First-principles data

Ga2O3 (amorphous), O atom (bonded to 3 Ga at 1.83 to 1.96 Å), melt-quench model no. 7, without defects
functional: HSE06 on r2SCAN geometries
remark: such values missed their lab check; a learned potential made the glass
quadrupole coupling C_Q of ¹⁷O: 6.24 MHz

SiO2 on relaxed Si0.25Ge0.75(001), O atom (bonded to 2 Si at 1.61 to 1.68 Å with an angle of 119°; 3.1 Å from the defect's centre; 0.4 Å into the amorphous SiO2 from the interface) at a Ge dangling bond (backed by two Si and one Ge) (charge -1; 0.9 Å into the Si0.25Ge0.75 from the interface) in a stack
functional: PBEsol ΔSCF on HSE06 geometries
remark: atoms' shifts narrowly missed their lab check; one small model of the interface; the alloy is an ordered stand-in
core-level O 1s binding-energy shift (relative to the same atom without the defect): -0.47 eV
initial-state part of the O 1s shift (relative to the same atom without the defect): -0.43 eV
final-state (screening) part of the O 1s shift (relative to the same atom without the defect): -0.04 eV

CH2 adsorbed on Ir(111) precovered with 1.9 hfac per nm², 1.61 nm² cell, hfac: hexafluoroacetylacetonate
functional: optB88-vdW//rev-vdW-DF2
remark: the same calculation in rev-vdW-DF2 missed its lab check on clean surfaces
formation energy (against CH4(g) and H2(g)): 0.66 eV

the aqueous cleavage of the Ga-O bond of [Ga(OH)3-OSi(OH)3]⁻ (a cluster model of a silicate of Ga) by HF with H3O⁺, 3 further explicit waters, etchant at 1 mol/L, its parts already together, a path on which the metal first binds the new group
functional: ωB97M-V/SMD//B3LYP-D4
remark: this method missed its lab check; includes the metal's uptake of water; the metal may hold too few waters; forms with a further bridge, which can be much lower, were left out
Gibbs energy of the first transition state relative to the separated reactants (Ga-F forms, 25 °C): -26.8 kJ/mol